AgAlTe2 (silver aluminum telluride) (space group I-42d, No. 122) by r²SCAN (remark: without LO-TO splitting) => highest phonon wavenumber at q = 0 (without LO–TO splitting) 313 cm^-1